## amorphous Ga-Zn oxide (Ga:Zn = 2:1), O atom (bonded to 3 Ga; to 3 Ga and 1 Zn without the defect; 3.49 Å from the defect) at an O vacancy (charge 0; the missing O was bonded to 3 Ga; nearest metals Ga at 1.6 Å, Ga at 1.7 Å, Zn at 3.4 Å, Zn at 3.4 Å and Ga at 3.5 Å)
HSE06 on r2SCAN geometries results
remark: such values missed their lab check; a learned potential made the glass; includes a lasting rearrangement of the glass
NQCC C_Q for ¹⁷O: 4.92 MHz

## amorphous Ga2O3, O atom (bonded to 4 Ga; 3.14 Å from the defect) at interstitial H (charge +1; as a hydroxyl; nearest metals Ga at 2.3 Å, Ga at 2.6 Å, Ga at 2.7 Å, Ga at 2.7 Å and Ga at 2.9 Å)
LAK on r2SCAN geometries results
remark: such values missed their lab check; a learned potential made the glass
NQCC C_Q for ¹⁷O: 1.63 MHz

## amorphous phase of In-Ga-Zn-O with 1:1:2 cation stoichiometry, O atom (bonded to 2 In, 1 Ga and 1 Zn; 3.11 Å from the defect) at an O vacancy (charge 0; the missing O was bonded to 1 In, 1 Ga and 2 Zn; nearest metals Zn at 1.8 Å, In at 1.9 Å, Zn at 1.9 Å, Ga at 2.5 Å and Zn at 3.4 Å)
DFT (r2SCAN) results
remark: such values missed their lab check; a learned potential made the glass
NQCC C_Q for ¹⁷O: -2.27 MHz
asymmetry ηQ of the quadrupole coupling tensor: 0.76

## amorphous phase of In-Ga-Zn-O with 2:3:1 cation stoichiometry, O atom (bonded to 3 Ga; 3.58 Å from the defect) at interstitial H (charge +1; as a hydroxyl; nearest metals Ga at 2.3 Å, In at 2.6 Å, In at 2.7 Å, In at 2.9 Å and In at 2.9 Å)
DFT (r2SCAN) results
remark: such values missed their lab check; a learned potential made the glass
NQCC C_Q for ¹⁷O: 5.37 MHz
asymmetry ηQ of the quadrupole coupling tensor: 0.29

## amorphous InGaZnO4 (cooled at 270 K/ps), O atom (bonded to 2 In and 1 Ga; 2.49 Å from the defect) at an O vacancy (charge +2; the missing O was bonded to 1 In and 2 Ga; nearest metals Ga at 2.0 Å, In at 2.1 Å, In at 2.8 Å, Ga at 3.0 Å and Ga at 3.1 Å)
HSE06 on r2SCAN geometries results
remark: such values missed their lab check; a learned potential made the glass
NQCC C_Q for ¹⁷O: 6.09 MHz

## amorphous In-Ga-Zn oxide (In:Ga:Zn = 3:2:1), O atom (bonded to 3 In; 1.57 Å from the defect) at interstitial H (charge -1; as a hydroxyl; nearest metals Ga at 2.3 Å, In at 2.5 Å, Ga at 2.5 Å, In at 2.6 Å and In at 2.9 Å)
DFT (r2SCAN) results
remark: such values missed their lab check; a learned potential made the glass; metals trap two of the electrons, and in HSE06 such forms are almost never as stable as charge +1; includes a lasting rearrangement of the glass
NQCC C_Q for ¹⁷O: 3.85 MHz
asymmetry ηQ of the quadrupole coupling tensor: 0.46

## a-InZnO (In:Zn = 5:1), O atom (bonded to 3 In at 2.04 to 2.28 Å), sample 6, generated by quenching, no defect introduced
r2SCAN with semicore states results
remark: such values missed their lab check; a learned potential made the glass
NQCC C_Q for ¹⁷O: 4.92 MHz

## a-InZnO (In:Zn = 2:1), O atom (bonded to 2 In and 2 Zn; 2.91 Å from the defect) at interstitial H (charge -1; as a hydroxyl; nearest metals Zn at 2.4 Å, Zn at 2.5 Å, Zn at 2.5 Å, Zn at 2.6 Å and In at 3.0 Å)
DFT (r2SCAN) results
remark: such values missed their lab check; a learned potential made the glass; it may ionize in a larger cell; metals trap two of the electrons, and in HSE06 such forms are almost never as stable as charge +1
NQCC C_Q for ¹⁷O: -2.50 MHz
asymmetry ηQ of the quadrupole coupling tensor: 0.52

## amorphous In-Ga-Zn oxide (In:Ga:Zn = 2:1:3), O atom (bonded to 4 Zn at 1.92 to 1.98 Å), defect-free, quenched sample 7
LAK on r2SCAN geometries results
remark: such values missed their lab check; a learned potential made the glass; the sign means little, as η is near 1
NQCC C_Q for ¹⁷O: -1.58 MHz

## a-GaZnO (Ga:Zn = 5:1), O atom (bonded to 3 Ga; 2.89 Å from the defect) at an O vacancy (charge 0; the missing O was bonded to 3 Ga; nearest metals Ga at 1.5 Å, Ga at 1.6 Å, Ga at 2.1 Å, Ga at 3.6 Å and Ga at 3.7 Å)
DFT (r2SCAN) results
remark: such values missed their lab check; a learned potential made the glass
NQCC C_Q for ¹⁷O: 5.07 MHz
asymmetry ηQ of the quadrupole coupling tensor: 0.59

## amorphous phase of In-Ga-Zn-O with 1:4:1 cation stoichiometry, O atom (bonded to 1 In and 2 Ga at 1.85 to 2.11 Å), sample 3, generated by quenching, no defect introduced
LAK on r2SCAN geometries results
remark: such values missed their lab check; a learned potential made the glass
NQCC C_Q for ¹⁷O: 5.13 MHz

## amorphous phase of In-Ga-Zn-O with 10:1:1 cation stoichiometry, O atom (bonded to 2 In and 1 Ga; 2.68 Å from the defect) at interstitial H (charge -1; as H on metal; nearest metals In at 1.8 Å, Zn at 2.7 Å, In at 2.9 Å, In at 3.3 Å and Ga at 3.3 Å)
DFT (r2SCAN) results
remark: such values missed their lab check; a learned potential made the glass; the structure isn't a minimum in HSE06; usually not the lowest form at this charge
NQCC C_Q for ¹⁷O: 3.65 MHz
asymmetry ηQ of the quadrupole coupling tensor: 0.65